We ran mTASK on the H_i^{0} defect in Mg3MnN3 (magnesium manganese nitride) (P-3) (calculated in a cell of 42 atoms) and found that its total spin moment per cell is 1.001 Bohr magnetons and its maximum local spin moment is 2.736 Bohr magnetons.
We ran r²SCAN+D3(BJ)-ATM on a neutral Y vacancy (site 3 of 3) in Y2Se3 (C2/m) (30-atom cell) and found that its total spin moment per cell is 1 Bohr magnetons and its maximum local spin moment is 0.496 Bohr magnetons.
We ran PBEsol+SOC on the Fe_Al defect in α-alumina (1 of 16 replaced) and found that its total spin moment per cell is 4.995 Bohr magnetons, its maximum local spin moment is 3.991 Bohr magnetons and its maximum absolute local orbital moment is 0.018 Bohr magnetons.
When Cl substituting for S in Ga4TeSe2S (P3m1) (1 in 4) is calculated with rev-vdW-DF2 (remark: doubtful: the moment doesn't fit the electron count, so bands are partly filled on this k-mesh), the total spin moment per cell is 0.556 Bohr magnetons and the maximum local spin moment is 0.043 Bohr magnetons.
When a neutral Co vacancy in CaCoC2O6 (R-3) (40-atom cell) is calculated with DFT-PBEsol, the total spin moment per cell is 7 Bohr magnetons and the maximum local spin moment is 2.758 Bohr magnetons.
We ran DFT-r2SCAN on Bi substituting for Cd (site 3 of 3) in MgCd5Te6 (P2) (1 in 10) (remark: doubtful) and found that its total spin moment per cell is 0.250 Bohr magnetons and its maximum local spin moment is 0.080 Bohr magnetons.
When the Ir_Co defect (next to 9 Co and 3 Mo) in Mo-Co compound MoCo5 (P-62m) (1 of 30 replaced) is calculated with DFT-PBEsol (remark: doubtful: two programs disagree under PBEsol), the total spin moment per cell is 22.64 Bohr magnetons.
We ran DFT-r2SCAN on the As_O defect (3-fold site) in YSeO3F (P2_1/m) (8.33% As-doped) and found that its total spin moment per cell is 1 Bohr magnetons and its maximum local spin moment is 0.428 Bohr magnetons.
When Re substituting for Mg (4-fold site) in Mg2SiO4 (Cmc21) (1 in 12) is calculated with DFT (LDA), the total spin moment per cell is 3 Bohr magnetons and the maximum local spin moment is 2.194 Bohr magnetons.
We ran r²SCAN+rVV10 on P substituting for C (site 3 of 8) in Ti3Si5C8 (Pm) (1 in 16) and found that its total spin moment per cell is 1 Bohr magnetons and its maximum local spin moment is 0.207 Bohr magnetons.
When Sn substituting for B in KBO2 (R-3c) (1 in 12) is calculated with DFT-PBEsol, the total spin moment per cell is 1 Bohr magnetons and the maximum local spin moment is 0.218 Bohr magnetons.
We ran HSEsol on a neutral Fe vacancy in quadruple perovskite SrFe4Cu3O12 (Im-3) (40-atom cell) and found that its total spin moment per cell is 22.07 Bohr magnetons and its maximum local spin moment is 4.054 Bohr magnetons.